crystal	symmetry	case	functional	remark	result
amorphous In2O3	-	O atom (bonded to 3 In; 3.75 Å from the defect) at interstitial H (charge -1; as H on metal; nearest metals In at 1.8 Å, In at 1.9 Å, In at 2.8 Å, In at 2.9 Å and In at 3.5 Å)	r²SCAN	such values missed their lab check; a learned potential made the glass; usually not the lowest form at this charge	C_Q (e²qQ/h) of ¹⁷O 4.45 MHz; asymmetry ηQ of the quadrupole coupling tensor 0.32
bare W(100)	-	one impact of a neutral 8 eV He atom, incident along the normal, on a line that passes 0.93 Å from W at the top and 1.44 Å from W 1.5 Å below the top, slab at 0 K	r²SCAN molecular dynamics	not checked against measurements; one trajectory, not a mean	outgoing kinetic energy of the scattered helium projectile 7.62 eV; kinetic energy of reflected helium normalised to its impact energy (E/E0) 95.2 %; angle of emergence of the backscattered He from the normal 49 degrees; angular deflection of the scattered helium from its initial direction 131 degrees
lone copper adatom at a B step on Cu(111) whose edge has indium in every second site	-	-	r²SCAN+rVV10	this method missed its lab check on metal adatoms; the adatom is metastable, as it's lower once it enters or rearranges the surface; the added element's arrangement is assumed	step-foot adsorption energy, E_ads = E(slab+atom) − E(slab) − E(atom) -3.787 eV
gaseous CF2CFCF2⁻	-	singlet, anion of: pentafluoroallyl radical	ωB97X-D3(BJ)	-	length of the shortest C-F bond 1.334 Å; longest C–F bond distance 1.434 Å; shortest distance between two bonded carbon atoms 1.330 Å; longest C–C bond distance 1.479 Å
CoPdP	P4/nmm	r2SCAN structure	r²SCAN	-	ρλ along the a axis at constant λ 32.5 ×10⁻¹⁶ Ω m²; ρ₀λ product along c (constant mean free path approximation) 32.8 ×10⁻¹⁶ Ω m²; resistivity-mean free path product ρλ in the constant-λ approximation (from the orientationally averaged conductivity) 32.6 ×10⁻¹⁶ Ω m²
gas-phase reaction SiMe3(OMe) + HF → SiMe2F(OMe) + CH4	-	-	PBE0-D3(BJ)	-	ΔH_rxn at 298 K -151.1 kJ/mol; entropy of reaction, ΔS_rxn (T = 298 K, P = 1 bar) 2 J/(mol K)
the gas-phase dissociation SnCl2(thf) → SnCl(thf) + Cl	-	thf: tetrahydrofuran	ωB97M-V//ωB97X-D3(BJ)	not checked against measurements	0 K bond dissociation energy 4.15 eV
SiO2/4H-SiC(11-20) interface	-	added C atom (bonded to 1 C at 1.47 Å and 3 Si at 1.70 to 2.06 Å; 6.5 Å into the 4H-SiC from the interface) at interstitial C (charge -2; 6.5 Å into the 4H-SiC from the interface) in a stack	HSE06	one small model of the interface	IAO atomic charge of carbon in the electronic ground state -0.98 e